compound & system & method & remark & result \\
\hline
CH$_{2}$C(CH)NH* dissociating to CH$_{2}$C(CH)N* + H* on Al/Cu-terminated θ-CuAl$_{2}$(101) & - & harmonic transition-state theory on optB88-vdW//rev-vdW-DF2 & the same calculation in rev-vdW-DF2 missed its lab check on barriers & lg(k$_{rev}$/s⁻¹) at 300 °C, site-normalised, unit coverages 0.0 \\
the reaction SiH3CH3* → SiH2CH3* + H* on Co/Si-terminated CoSi(100) precovered with 1.9 (EtCp) per nm² & 1.56 nm² cell & harmonic transition-state theory on r²SCAN+rVV10//rev-vdW-DF2 & the same calculation in rev-vdW-DF2 missed its lab check on clean surfaces' barriers; the slab's lower magnetic state isn't used & lg(k$_{rev}$/s⁻¹) at 300 °C, site-normalised, unit coverages 8.6; log10 of the reactive sticking coefficient at 300 °C, neglecting site blocking by the layer 0.0 \\
the reaction Ru(C6H6)(chd)* + O* → Ru(C6H6)* + cyclo[CH(O)CH2CH2CHCHCH]* on Ru(10-11) & chd: 1,3-cyclohexadiene & harmonic transition-state theory on rev-vdW-DF2 & this method missed its lab check on barriers; an adsorbate's ring lies on the surface, and has nearly left its metal; the path may rise further; only an estimate, as no saddle converged & lg(k$_{rev}$/s⁻¹) at 300 °C, site-normalised, unit coverages -16.8 \\
reaction H2* + Cl* → HCl* + H* on Al-terminated Al3Ta(110) precovered with 8.6 Cl per nm² & simulation cell of 1.4 nm² in the surface plane & harmonic transition-state theory on optB88-vdW//rev-vdW-DF2 & the same calculation in rev-vdW-DF2 missed its lab check on clean surfaces' barriers; the surface itself rearranges; the layer rearranges into a lower form than its reference; the layer has a lower arrangement that the search missed; may include a further rebuilding of the surface & lg(k$_{rev}$/s⁻¹) at 300 °C, site-normalised, unit coverages -2.7 \\
H loss from Si$_{3}$H$_{8}$* to form SiH$_{3}$SiH$_{2}$SiH$_{2}$* and H* on the Si-terminated (112) facet of tetragonal-phase WSi$_{2}$ already carrying 9.6 Si adatoms per nm² & simulation cell of 1.24 nm² in the surface plane & harmonic transition-state theory on rev-vdW-DF2 & this method missed its lab check on clean surfaces' barriers; the surface itself rearranges & lg(k$_{rev}$/s⁻¹) at 300 °C, site-normalised, unit coverages 2.1 \\
reaction Ir(EtCp)(chd)* → Ir(cyclo[C(CHCH3)CHCHCHCH])(chd)* + H* on Ir(111) & chd: 1,3-cyclohexadiene & harmonic transition-state theory on RPBE//rev-vdW-DF2 & an adsorbate's ring lies on the surface, and has nearly left its metal & lg(k$_{rev}$/s⁻¹) at 300 °C, site-normalised, unit coverages -4.1 \\
elementary step CH$_{3}$CH$_{2}$I* → CH$_{3}$CHI* + H* on CO-covered Mo(110) with 10.7 preadsorbed CO per nm² & simulation cell of 1.12 nm² in the surface plane & harmonic transition-state theory on rev-vdW-DF2 & this method missed its lab check on clean surfaces' barriers; the layer rearranges into a higher form than its reference, and a lower one may exist; an adsorbed state may be short-lived & lg(k$_{rev}$/s⁻¹) at 300 °C, site-normalised, unit coverages 8.1 \\
the reaction Al(CH3)3* → Al(CH3)2* + CH3* on Al-terminated RuAl(100) precovered with 2.5 (EtCp) per nm² & 1.61 nm² cell & harmonic transition-state theory on r²SCAN+rVV10//rev-vdW-DF2 & the same calculation in rev-vdW-DF2 missed its lab check on clean surfaces' barriers; the layer rearranges into a higher form than its reference, and a lower one may exist; an adsorbed state may be short-lived; the barrier may be far too high, as the path may not begin at the reactant's lowest pose; the saddle has no imaginary mode on a rigid slab; the search may have missed a lower arrangement of the layer & lg(k$_{rev}$/s⁻¹) at 300 °C, site-normalised, unit coverages 10.8 \\
splitting of surface-bound SiH$_{2}$I$_{2}$ into surface-bound SiH$_{2}$I and I on the Ni/Si-terminated (111) face of NiSi already carrying 7.8 adsorbed nickel atoms per square nanometer & simulation cell of 1.16 nm² in the surface plane & harmonic transition-state theory on rev-vdW-DF2 & this method missed its lab check on clean surfaces' barriers; a bond is so stretched that an adsorbate may be little more than its pieces; the path may rise further; only an estimate, as no saddle converged; further bonds break past the saddle & lg(k$_{rev}$/s⁻¹) at 300 °C, site-normalised, unit coverages 8.8 \\
decomposition of AlH(CH$_{3}$)$_{2}$* to AlH(CH$_{3}$)* + CH$_{3}$* on Cp-covered Al/Ni-terminated NiAl(110) at 2.4 Cp/nm² & simulation cell of 1.64 nm² in the surface plane & harmonic transition-state theory on RPBE//rev-vdW-DF2 & the search may have missed a lower arrangement of the layer & lg(k$_{rev}$/s⁻¹) at 300 °C, site-normalised, unit coverages 10.1 \\
the reaction Si3H8* → SiH3SiHSiH3* + H* on Ni-terminated δ-Ni2Si(100) (axes b < a < c) precovered with 2.9 CH2CHCH2 per nm² & 1.05 nm² cell & harmonic transition-state theory on RPBE//rev-vdW-DF2 & the layer rearranges into a higher form than its reference, and a lower one may exist; an adsorbate has partly split; an adsorbed state may be short-lived & lg(k$_{rev}$/s⁻¹) at 300 °C, site-normalised, unit coverages 9.9 \\
conversion of adsorbed Co(CH$_{2}$CHCH$_{2}$)(CO)$_{3}$ and adsorbed oxygen into adsorbed Co(CH$_{2}$CHCH$_{2}$)(CO)$_{2}$ and adsorbed CO$_{2}$ on Co(0001) & - & harmonic transition-state theory on RPBE//rev-vdW-DF2 & the saddle is only one stage's, and another may be higher; DFT didn't follow the whole path & lg(k$_{rev}$/s⁻¹) at 300 °C, site-normalised, unit coverages -2.9 \\
reaction Ni(tmeda)Cl2* + Al(CH3)3* → Ni(tmeda)Cl* + Al(CH3)3Cl* on Ni(111) & tmeda: tetramethylethylenediamine & harmonic transition-state theory on RPBE//rev-vdW-DF2 & a bond is so stretched that an adsorbate may be little more than its pieces; the path may rise further; only an estimate, as no saddle converged & lg(k$_{rev}$/s⁻¹) at 300 °C, site-normalised, unit coverages 6.5 \\
the reaction MoCp2* → Mo(cyclo[CCHCHCHCH])(Cp)* + H* on Mo/Si-terminated tetragonal MoSi2(110) & - & harmonic transition-state theory on RPBE//rev-vdW-DF2 & an adsorbate's ring lies on the surface, and has nearly left its metal & lg(k$_{rev}$/s⁻¹) at 300 °C, site-normalised, unit coverages 8.8 \\
the reaction SiF4* → SiF3* + F* on Si-terminated PtSi(011) (axes b < a < c) precovered with 10.1 Si per nm² & 1.58 nm² cell & harmonic transition-state theory on RPBE//rev-vdW-DF2 & - & lg(k$_{rev}$/s⁻¹) at 300 °C, site-normalised, unit coverages -2.7; log10 of the reaction probability per gas-surface collision at 300 °C -13.4 \\
H$_{2}$* → 2H* step on Rh(111) precovered with hexafluoroacetylacetonate (hfac) at 1.9 per nm² & 1.57 nm² cell, hfac: hexafluoroacetylacetonate & harmonic transition-state theory on optB88-vdW//rev-vdW-DF2 & the same calculation in rev-vdW-DF2 missed its lab check on clean surfaces' barriers & lg(k$_{rev}$/s⁻¹) at 300 °C, site-normalised, unit coverages 9.8; log10 of the reactive sticking coefficient at 300 °C, neglecting site blocking by the layer 0.0 \\
the reaction Si3H8* → SiH3SiHSiH3* + H* on Ru/Si-terminated CsCl-type RuSi(110) precovered with 3.1 PF3 per nm² & 0.97 nm² cell & harmonic transition-state theory on RPBE//rev-vdW-DF2 & an adsorbate has partly split; an adsorbed state may be short-lived & lg(k$_{rev}$/s⁻¹) at 300 °C, site-normalised, unit coverages 8.5 \\
SiH$_{4}$* → SiH$_{3}$* + H* on the Si-terminated TaSi$_{2}$(10$\bar{1}$2) surface with 3.9 N(CH$_{3}$)$_{2}$/nm² preadsorbed & simulation cell of 1.53 nm² in the surface plane & harmonic transition-state theory on optB88-vdW//rev-vdW-DF2 & the same calculation in rev-vdW-DF2 missed its lab check on clean surfaces' barriers; the surface itself rearranges; the layer rearranges into a higher form than its reference, and a lower one may exist & lg(k$_{rev}$/s⁻¹) at 300 °C, site-normalised, unit coverages 7.8 \\
reaction Mo((CH3)3CN)2(N(CH3)2)* → Mo((CH3)3CN)(N(CH3)2)* + (CH3)3CN* on Si-terminated Mo5Si3(110) & - & harmonic transition-state theory on RPBE//rev-vdW-DF2 & a ligand is bound by another atom than usual & lg(k$_{rev}$/s⁻¹) at 300 °C, site-normalised, unit coverages 1.6 \\
NH$_{3}$* + Br* → NH$_{2}$* + HBr* step on Sc/Si-terminated ScSi(010) in the c < a < b axis setting & - & harmonic transition-state theory on rev-vdW-DF2 & this method missed its lab check on barriers & lg(k$_{rev}$/s⁻¹) at 300 °C, site-normalised, unit coverages 7.3 \\
Mo(NH)I$_{2}$* → Mo(HI)NI* on the Mo/N-terminated β-Mo$_{2}$N(001) surface & - & harmonic transition-state theory on optB88-vdW//rev-vdW-DF2 & the same calculation in rev-vdW-DF2 missed its lab check on barriers; the path's real top is probably higher; only an estimate, as no saddle converged & log10(k_−1/s⁻¹), reverse step, T = 300 °C 12.4 \\
the reaction Ni(tmeda)(C2H5)Cl* → Ni(tmeda)(C2H4)Cl* + H* on Al-terminated Ni2Al3(10-11) & tmeda: tetramethylethylenediamine & harmonic transition-state theory on optB88-vdW//rev-vdW-DF2 & the same calculation in rev-vdW-DF2 missed its lab check on barriers; further bonds break past the saddle & lg(k$_{rev}$/s⁻¹) at 300 °C, site-normalised, unit coverages 0.8 \\
SiCl$_{3}$I* dissociation to SiCl$_{3}$* and I* on C54-phase TiSi$_{2}$(131) with mixed Si/Ti termination (indexed with a < b < c) & - & harmonic transition-state theory on rev-vdW-DF2 & this method missed its lab check on barriers; it probably has a faster way to split & lg(k$_{rev}$/s⁻¹) at 300 °C, site-normalised, unit coverages -0.2; log10 of the reaction probability per gas-surface collision at 300 °C 0.0 \\
reaction Al(CH3)* → Al* + CH3* on Al-terminated Al3Ti(110) precovered with 10.7 C per nm² & simulation cell of 1.4 nm² in the surface plane & harmonic transition-state theory on r²SCAN+rVV10//rev-vdW-DF2 & the same calculation in rev-vdW-DF2 missed its lab check on clean surfaces' barriers; the surface itself rearranges; the layer rearranges into a lower form than its reference; the layer has a lower arrangement that the search missed; the saddle has no imaginary mode on a rigid slab; may include a further rebuilding of the surface & lg(k$_{rev}$/s⁻¹) at 300 °C, site-normalised, unit coverages 4.7 \\